Compound; Case; Method; Q_Bader of Ru (ground state) [e]; Bader charge of Ru with the core hole (hole charge included) [e]
Ru(0001), with a quarter layer of O in hcp hollows (2×2); "surface Ru atom (bonded to 9 Ru, and to S of the adsorbate; 1.2 Å below the adsorbate-free surface's top heavy atom) beside intact adsorbed MeSH, coverage 0.99 per nm²"; r2SCAN on r2SCAN+rVV10 geometries; 0.04; -0.26